Crystal  System  Functional  Remark  Absolute IR intensity A per cell (E-field perpendicular to the surface) [km/mol]
OH-terminated amorphous SiO₂ (4.1 OH nm⁻²)  band of the umbrella of CH3 bonded to Si (mixed with the twist of CH2 bonded to C and N; 3 modes per cell) at the reacting site after the step O-H* + SiMe3(NC4H8) → O-SiMe2(NC4H8)* + CH4, simulation cell of 1.5 nm²  rev-vdW-DF2  not checked against measurements; one small patch, and a learned potential made the glass; the product may have lower forms  38